- O interstitial in amorphous In-Ga-Zn-O (In:Ga:Zn = 1:4:1), at a site where it rests at charge 0 as a peroxide ion, with O bonded to Zn at 1.96 Å, Ga at 2.08 Å, and O bonded to Ga at 1.88 Å, Zn at 2.08 Å, Fermi level at the conduction band minimum, against ½O2: r2SCAN (remark: a learned potential made the glass; not checked against measurements, and a related check on crystals missed; a single hole may be bound too weakly; one site in one model) formation energy (charge -1) 0.00 eV
- Al3Pt5 in Pbam, no. 55, r2SCAN structure, axes c < a < b: HSE06 + Boltzmann transport with a constant mean free path (remark: the same calculation in r2SCAN missed its lab check) ordinary weak-field Hall coefficient at 295 K (negative if electron-like) (field along a) -8.51 ×10⁻¹⁰ m³/C, ordinary weak-field Hall coefficient at 295 K (negative if electron-like) (field along b) -4.85 ×10⁻¹⁰ m³/C, ordinary weak-field Hall coefficient at 295 K (negative if electron-like) (field along c) -3.84 ×10⁻¹⁰ m³/C, ordinary weak-field Hall coefficient at 295 K (negative if electron-like) (averaged over directions) -5.73 ×10⁻¹⁰ m³/C
- an isolated pair of neutral S and Sr atoms, lowest electronic state found: scalar-relativistic r2SCAN energy of the next electron configuration found above the lowest (1.3 Å apart) 0.28 eV, energy of the next electron configuration found above the lowest (1.4 Å apart) 0.25 eV, energy of the next electron configuration found above the lowest (1.6 Å apart) 0.08 eV
- B at the Σ17 (530)[001] symmetric tilt grain boundary in bcc Mo, one solute atom per 0.87 nm²: PBEsol (remark: the same calculation in r2SCAN missed its lab check) segregation energy from an interstitial site in bulk Mo (negative if bound) (most stable site) -3.19 eV
- monoclinic hafnia, point defect Mo_{i}, net spin 1 μB at charge -3 and 0 μB at charge -4: HSE06 (remark: one charge is never the lowest (negative U)) mass-weighted displacement ΔQ between the charge states (-3/-4) 5.75 amu^½ Å, largest displacement of an atom between the charge states (-3/-4) 0.38 Å
- bare Cu(111) surface, reaction C3H7Cl2Si* → C3H7* + Cl2Si* at a full inhibitor layer of trichloro(propyl)silane (bound by Si(nPr)Cl3 → SiC3H7Cl2* + Cl*; 2.0 per nm²), 1.48 nm² cell: transition-state theory on rev-vdW-DF2//r2SCAN+rVV10 (remark: r2SCAN+rVV10 missed its lab check on layers' densities and losses; an unconfirmed saddle; the products may lie far above their lowest places; with estimated vibrations) log10 of the reverse rate constant in s⁻¹ (250 °C) 12.8
- 4H-SiC with a nitrided SiO2 dielectric on its polar faces, O atom (bonded to 3 Si at 1.75 to 1.83 Å; 4.5 Å from the defect's centre; 3.3 Å into the amorphous SiO2 from the interface at the Si face (0001) of 4H-SiC) at an O vacancy (charge +2; 5.4 Å into the amorphous SiO2 from the interface at the Si face (0001) of 4H-SiC) in a stack: r2SCAN ΔSCF on HSE06 geometries (remark: atoms' shifts narrowly missed their lab check; one small model of the interface; atoms move off their sites) core-level O 1s binding-energy shift (relative to the same atom without the defect) 2.91 eV
- reaction Rh(EtCp)(cod)(g) + 81/4 O2(g) → Rh(s) + 15 CO2(g) + 21/2 H2O(g), cod: 1,5-cyclooctadiene: optB88-vdW//rev-vdW-DF2 (remark: this method missed its lab check, putting depositions too far uphill) electronic reaction energy -83.50 eV, reaction free energy with each gas at 1 bar (200 °C) -85.81 eV, reaction free energy with each gas at 1 bar (300 °C) -86.39 eV, reaction free energy with each gas at 1 bar (400 °C) -86.97 eV
- MoSi2 (molybdenum disilicide) in I4/mmm, no. 139, isolated [100] nanowire with a diameter of 0.8 nm, made, 12 atoms per repeat, as Mo4Si8: r2SCAN (remark: this method missed its lab check on elements' work functions) work function 4.63 eV
- transformation of surface-bound Ti(NH3)F into surface-bound Ti(NH2)(HF) on the nitrogen/titanium-terminated (100) face of TiN: rev-vdW-DF2 (remark: this method missed its lab check; only an estimate, as no saddle converged; a reactant or product has no intact minimum) activation barrier from the adsorbed reactant 1.75 eV
- Al7InN8 in Cm, no. 8, point defect Nb_{In}, an ordered alloy, with the pure elements as reservoirs: HSE06 (remark: a hybrid suits this metal reservoir poorly; not checked against measurements) formation energy with Fermi level in mid gap -1.59 eV, most stable charge with Fermi level in mid gap 2 e, formation energy with Fermi level at valence band top (charge +2) -6.14 eV, formation energy with Fermi level at valence band top (charge +1) -3.34 eV, formation energy with Fermi level at valence band top (charge 0) 0.23 eV
- a-InGaO (In:Ga = 1:1), O atom (bonded to 3 In; 3.29 Å from the defect) at an O vacancy (charge 0; the missing O was bonded to 2 In and 1 Ga; nearest metals Ga at 1.7 Å, In at 1.9 Å, In at 2.0 Å, Ga at 3.7 Å and In at 3.7 Å): r2SCAN (remark: such values missed their lab check; a learned potential made the glass; the structure isn't a minimum in HSE06) quadrupole coupling C_Q of ¹⁷O 5.79 MHz, field-gradient asymmetry η 0.55